Computed values

LaPb2NbO6 (Amm2, no. 38), biaxial ε∥ = +1.5%, (001) plane
functional: PBE
calculated smallest direct gap: 3.001 eV